Calculated properties

## NbZrCGe (P-6m2)
r²SCAN+SOC results
formation energy from the elements: -0.77 eV/atom

## MgZnSeS (P1)
GGA-PBEsol results
calculated electronic band gap: 1.80 eV

## NiInGe (F-43m)
optPBE-vdW results
c44: 21.12 GPa
orientationally averaged unscreened plasma frequency: 6.394 eV
⟨ρλ⟩ (orientational average): 11.12 10⁻¹⁶ Ω m²
Voigt-Reuss-Hill Poisson ratio ν_VRH: 0.358
polycrystalline P-wave velocity: 3.994 km/s
speed of sound (shear waves, polycrystal): 1.877 km/s

## MgSc3N (Pm-3m)
WC results
remark: doubtful: it includes the strain energy of another functional's geometry
formation energy from the elements: -0.97 eV/atom

## Na3PS4 (sodium tetrathiophosphate) (Pmn21), in the Ag3PS4 lattice
HSE results
average distance from each atom to its closest neighbor: 2.311 Å
⟨dNN⟩ (Na site, 4-fold coordination): 2.804 Å

## BaMgCu2Si2 (P-3m1)
GGA-PBEsol results
electron-phonon resistivity at 300 K: 23.9 μΩ·cm

## CdO (cadmium monoxide) (Pm-3n)
GW (G0W0 from HSE06) results
calculated Eg (direct): 1.652 eV
lab value: CdO (phase not stated): smallest direct gap = 2.28 eV (100 K, thermoreflectance)

## TlKCl2 (R-3m)
HSE06+BSE results
refractive index at 589 nm including excitonic effects: 2.027

## LaAuZn2Si (Imm2)
N12-SX results
calculated electronic band gap: 0.00 eV

## Mg3Mn2HgS6 (P3m1)
GGA-PBEsol results
remark: not the ground state
volume per atom: 22.5 Å^3/atom

## CsCaLaCl6 (P312)
r²SCAN results
remark: without LO-TO splitting
top zone-centre optical mode: 247 cm⁻¹

## Zr3RhAl3Sn2 (P-62m)
DFT-LDA results
DOS near EF (about ±0.2 eV): 0.857 states/eV per atom

## Mg2Cd3Te5 (R3m), ε_biax = -3% in the (10-10) plane
HSE results
volume per atom: 33.6 Å^3/atom

## CrAs2 (chromium diarsenide) (P63/mmc)
SOGGA11 results
volume per atom: 17.4 Å^3/atom

## CaC2N2S2 (C2/c)
HSE results
calculated electronic band gap: 4.63 eV

## CaCuMgSi2 (I-4m2)
MS-PBEl results
DOS near EF (about ±0.2 eV): 0.200 states/eV per atom